First-principles data

| crystal | symmetry | system | theory | remark | result |
|---|---|---|---|---|---|
| Mg/Zr co-substituted wurtzite-type AlN with cation fractions x_Mg = 25% and x_Zr = 25% and the dopants segregated into completely filled [0001] columns | - | monodomain state, Al₂₄Mg₁₂Zr₁₂N₄₈ cell at its equilibrium lattice parameters | r2SCAN | not checked against measurements | elastic constant C11 283 GPa; elastic constant C12 142 GPa; elastic constant C13 115 GPa; elastic constant C33 207 GPa; elastic constant C44 100 GPa |
| Pca2₁ ZrO₂ with 3.12% Ca on cation sites, compensated by vacancies on 1.56% of O sites | - | biaxially strained (-3%) (001) film, single Zr₃₁CaO₆₃ SQS, coherent polarization reversal by exchange of the polar and nonpolar spacer layers | r²SCAN+rVV10 | - | mean travel of the anions relative to the cations 0.579 Å; effective charge of an anion over its travel -2.08 e |
| amorphous In-Ga-Zn-O (In:Ga:Zn = 1:1:4) | - | Ga atom (bonded to 5 O; 3.71 Å from the defect) at an O vacancy (charge 0; the missing O was bonded to 1 In and 3 Zn; nearest metals Zn at 1.5 Å, Zn at 1.7 Å, Zn at 1.8 Å, In at 2.3 Å and Zn at 3.3 Å) | r2SCAN | not checked against measurements; a learned potential made the glass; with the core hole its sign may differ | initial-state Ga 1s binding-energy shift (relative to its element's mean in the defect-free film) -0.23 eV; initial-state Ga 1s binding-energy shift (relative to the same atom without the defect) 0.10 eV |
| gas-phase reaction Al(iPr)3 + NH3 → Al(iPr)2(NH2) + C3H8 | - | - | PBE0-D3(BJ) | not checked against measurements | reaction enthalpy at 298 K -114.0 kJ/mol; reaction entropy at 298 K and 1 bar 5 J/(mol K) |
| polar o-phase (Pca21) Hf₀.₅Zr₀.₅O₂(001) capacitor with NiO₂-terminated LaNiO₃(001) top and bottom electrodes shorted together | - | 8 cation planes thick, ordered alloy, cubic perovskite LaNiO3 strained to fit the film, abrupt single-domain model, polarization counted from cubic fluorite | r²SCAN+rVV10 | the same calculation in HSE06 missed its lab check; the electrode is strained by up to 6.2%; an electrode reconstructed; a band edge is near the Fermi level in r2SCAN+rVV10, so carriers may spill into the film | electron barrier (interface that the polarization points away from) 4.60 eV; electron barrier (interface that the polarization points toward) 4.20 eV; hole barrier (interface that the polarization points away from) 0.01 eV; hole barrier (interface that the polarization points toward) 0.40 eV |
| t-phase HfO₂ (P42/nmc) with 6.25% Sm (cation-site basis) and 1.56% compensating O vacancies (O-site basis) | - | zero pressure, one Hf₃₀Sm₂O₆₃ SQS | r2SCAN | the same calculation in r2SCAN+rVV10 missed its lab check; the tetragonal cell is distorted, and is tetragonal only on average | energy relative to the polar Pca21 phase 41.9 meV per formula unit |
| interstitial F in amorphous In-Ga oxide (In:Ga = 1:5) | - | mean over 8 sites with 1 In + 1 Ga around the defect's anion, Fermi level at the conduction band minimum, against ½F2 | HSE06 | a learned potential made the glass; not checked against measurements | formation energy (charge -1) -3.36 eV |
| atomic O adsorbed on fluorinated rutile GeO2(110), with 5.6 terminal F and 5.6 bridging F per nm² | - | 0.93/nm² coverage | r²SCAN+rVV10 | - | deformation energy of the surface 2.41 eV; interaction energy of the deformed adsorbate and surface -2.90 eV; nonlocal dispersion term of the adsorption energy -0.13 eV; zero-point energy change on adsorption 0.10 eV; highest harmonic wavenumber of the adsorbate 1011 cm-1 |
| gaseous PtI | - | name: platinum monoiodide | B2GP-PLYP-D3(BJ)//ωB97X-D3(BJ) | not checked against measurements; includes a large, rough spin-orbit shift; the ion may have a lower form | adiabatic ionization energy 8.80 eV |
| AlCl₃ adsorbed on AlN(101̄0) with one OH on each top Al and one H on each top N | - | intact molecule, surface coverage 1.08 nm^-2 | RPBE-D3//r²SCAN+rVV10 | not checked against measurements; the surface is metastable, as it has a lower form; a bond of the surface opens | adsorption energy (against half a free Al2Cl6 molecule) -1.31 eV |
| cubic zinc-blende Al₀.₇₅Sc₀.₂₅N with 4.17% of the cations substituted by La | - | zero pressure, one Al₃₄Sc₁₂La₂N₄₈ SQS | r²SCAN+rVV10 | not checked against measurements | lattice constant a 4.538 Å |
| bixbyite In2O3 | Ia-3 | Mo on In's site, on the In site with 6 O neighbours at a mean 2.19 Å, net spin 1 μB at charge +2 and 2 μB at charge +1, in a metastable form at charge +2 | r²SCAN + one-dimensional multiphonon theory with HSE06 coupling | the host also self-traps holes; from an extrapolated curve; the repulsion is overstated; such values missed their lab check badly, and real capture can be far faster | direct multiphonon capture cross-section at 300 K (hole capture at charge +1) 4.4e-24 cm² |
| reaction MoHCp(CO)3* → MoCp(CO)3* + H* on Mo(110) | - | - | RPBE//rev-vdW-DF2 | this method puts whole depositions too far uphill | reaction energy (each species adsorbed separately) -1.14 eV |
| alpha-Al₂O₃ | - | Sn substituting for Al (Sn_Al), most stable configuration of each charge state | DD-r²SCAN | not checked against measurements | lowest principal value of the elastic dipole (positive if it expands the crystal) (charge -1, Fermi level at the valence band top) 12.9 eV; middle principal value of the elastic dipole (positive if it expands the crystal) (charge -1, Fermi level at the valence band top) 37.0 eV; highest principal value of the elastic dipole (positive if it expands the crystal) (charge -1, Fermi level at the valence band top) 37.0 eV |
| InGaZnO₄ in the amorphous state | - | O atom (bonded to 1 In, 1 Ga and 1 Zn; 2.86 Å from the defect) at interstitial H (charge -1; as H on metal; nearest metals Zn at 1.7 Å, Ga at 1.7 Å, Zn at 2.7 Å, Ga at 3.2 Å and Ga at 3.2 Å) | r2SCAN | such values missed their lab check; a learned potential made the glass; usually not the lowest form at this charge | quadrupole coupling C_Q of ¹⁷O 4.74 MHz; field-gradient asymmetry η 0.38 |
| NiSi2 | Fm-3m | interstitial Ni | r²SCAN + defect scattering theory | not checked against measurements; the real crystal may never be dilute in its defects | residual resistivity in the dilute limit 8.07 μΩ cm per at.% |